Calculated properties

Crystal; Space group; Case; Theory; Result
GaS2; No. 2; (1 1 -1) slab; r2SCAN+D4; surface formation energy 0.32 J/m2
CrMn4Co10Ga5; No. 166; -; r2SCAN+DMFT at 600 K with a fixed double counting, paramagnetic, with an assumed rate for phonons; "ρ_DMFT(600 K) 188 μΩ-cm; DMFT thermopower in the paramagnetic state at 600 K -7 uV/K"